Simulation summary

r2SCAN on HSE06 geometries predicts that a defect pair of a carbon-on-silicon antisite and nitrogen on the carbon site in 4H-silicon carbide [P6₃mc, hexagonal] (4H polytype, charge 0, spin 1/2, on the hexagonal site of C and the quasi-cubic site of Si, about Cs symmetry, nucleus: Si with 4 C at 1.88 to 1.94 Å, 3.05 Å from the atom with the most spin, mean of 2 alike) (remark: the isotropic part lacks core polarization) has an isotropic ²⁹Si hyperfine coupling a of -21.4 MHz and an axial ²⁹Si hyperfine coupling b (A∥ = a + 2b) of -2.07 MHz.
r2SCAN on HSE06 geometries gives Al on Si's site next to Al on Si's site in Si2N2O [Cmc21] (charge 0, spin 1, about C1 symmetry, nucleus: Si with 1 O at 1.61 Å and 3 N at 1.71 to 1.73 Å, 1.73 Å from the atom with the most spin) (remark: the isotropic part lacks core polarization) an isotropic ²⁹Si hyperfine coupling a of 14.2 MHz and an axial ²⁹Si hyperfine coupling b (A∥ = a + 2b) of -0.21 MHz.
r2SCAN on HSE06 geometries predicts that a defect pair of gold on a lattice site and bismuth on a lattice site in c-silicon (charge -1, spin 1/2, about C1 symmetry, nucleus: Si with 3 Si at 2.32 Å and 1 Au at 2.35 Å, 4.13 Å from the atom with the most spin) (remark: rough, as it's sensitive to the k-mesh; the isotropic part lacks core polarization) has an isotropic ²⁹Si hyperfine coupling a of 23.4 MHz and an axial ²⁹Si hyperfine coupling b (A∥ = a + 2b) of 0.77 MHz.
r2SCAN on HSE06 geometries gives an interstitial chromium atom in zincblende SiGe (an ordered alloy, charge +1, spin 5/2, about Td symmetry, nucleus: Si with 4 Ge at 2.40 Å, 6.07 Å from the atom with the most spin, mean of 12 alike) (remark: the isotropic part lacks core polarization) an isotropic ²⁹Si hyperfine coupling a of -1.40 MHz and an axial ²⁹Si hyperfine coupling b (A∥ = a + 2b) of -0.15 MHz.